First-principles data

compound & space group & method & calculated band gap [eV] \\
\hline
Ba5BiAsO2 & Cm & LAK & 1.34 \\
BaAgLiSe$_{2}$ & Cmme, no. 67 & HSE06 hybrid DFT & 2.30 \\